Calculated properties

crystal	space group	functional	result
Cu$_{2}$In$_{2}$YZr	No. 187	HSE06	softest optical mode frequency at q = 0 (negative if unstable) 80.19 1/cm
Cl$_{6}$In$_{2}$NaY	No. 146	PBEsol	softest optical mode frequency at q = 0 (negative if unstable) 41.42 1/cm; ⟨ε$_{∞}$⟩ 3.620; mean long-wavelength refractive index 1.903; linear birefringence (e-ray index minus o-ray index) -0.028